{"formula": "monoclinic Tl3In2I5", "sg": "C2/m", "xc": "LDA", "remark": "doubtful: it includes the strain energy of another functional's geometry", "E_form [eV atom⁻¹]": -0.75}
{"formula": "Cd2MgZnO4", "sg": "P1", "xc": "MACE-MPA-0 (machine-learned potential)", "E_form [eV atom⁻¹]": -1.64}
{"formula": "orthorhombic ordered Ba1.5Sr0.5ZrS2Te2", "sg": "Amm2", "xc": "HSE06", "E_form [eV atom⁻¹]": -1.91}
{"formula": "WRu2Zn", "sg": "Fm-3m", "xc": "PET-OMat-S (machine-learned potential)", "E_form [eV atom⁻¹]": -0.10}
{"formula": "monoclinic PbSn5Te6", "sg": "C2/m", "xc": "HSE06", "remark": "doubtful: it includes the strain energy of another functional's geometry", "E_form [eV atom⁻¹]": -0.30}
{"formula": "tetragonal Ba2Sr2P2O", "sg": "I4/mmm", "xc": "HSE06", "remark": "doubtful: it includes the strain energy of another functional's geometry", "E_form [eV atom⁻¹]": -1.67}
{"formula": "tetragonal Ta3Nb4Rh", "sg": "P4/mmm", "xc": "r2SCAN+SOC", "remark": "doubtful: it includes the strain energy of another functional's geometry", "E_form [eV atom⁻¹]": -0.13}
{"formula": "tetragonal Ti4CoPd", "sg": "P4/mmm", "xc": "WC", "remark": "doubtful: it includes the strain energy of another functional's geometry", "E_form [eV atom⁻¹]": -0.38}
{"formula": "Hf4Ta3NbN4", "sg": "I4mm", "xc": "HSE06", "E_form [eV atom⁻¹]": -1.18}
{"formula": "monoclinic Ta2NbW2Mo4", "sg": "C2/m", "xc": "MACE-MPA-0 (machine-learned potential)", "E_form [eV atom⁻¹]": -0.13}
{"formula": "monoclinic SrGeSe3", "sg": "C2/m", "xc": "r2SCAN+D3(BJ)", "remark": "doubtful: it includes the strain energy of another functional's geometry", "E_form [eV atom⁻¹]": -1.09}
{"formula": "hexagonal Nb7C3N4", "sg": "P-6m2", "xc": "HSE06", "E_form [eV atom⁻¹]": -0.86}